First-principles data

We ran PET-OMat-S (machine-learned potential) on MoS<sub>3</sub>Se<sub>3</sub>Sn<sub>2</sub> (space group No. 156) (remark: doubtful: it includes the strain energy of another functional's geometry) and found that its formation energy per atom is -0.31 eV/atom.
When ordered GeS<sub>0.5</sub>Se<sub>0.5</sub> (space group No. 31) (pressure: 4.5 GPa) is calculated with rVV10, the lowest optical-branch frequency at the BZ center (negative for an imaginary mode) is 43.22 cm⁻¹.
When BeS<sub>2</sub>Zn (space group No. 187) is calculated with MACE-MPA-0 (machine-learned potential), the lowest optical-branch frequency at the BZ center (negative for an imaginary mode) is -370.6 cm⁻¹.
We ran PBE on Cu<sub>3</sub>Sn (space group No. 59) and found that its mean density of states in a window of roughly ±0.2 eV centred on E<sub>F</sub> is 0.283 states/eV per atom.